Calculated properties

According to r2SCAN+rVV10, a Nb atom (bonded to 5 Cl, and to O of the surface) of intact adsorbed NbCl5 on p(2×2)-O/Ir(111) (0.25 ML, fcc hollow) (surface coverage 0.98 nm⁻²) (remark: partly dissociated, with a bond stretched by over 18%; at best metastable, as a reacted form is lower; a bond of the surface opens) has a shortest Nb–Cl bond length of 2.27 angstrom, a d_max(Nb–Cl) of 2.70 angstrom, a bond length between adsorbate Nb and surface O of 1.80 angstrom and a height above the topmost non-hydrogen atom of the adsorbate-free surface of 2.4 angstrom.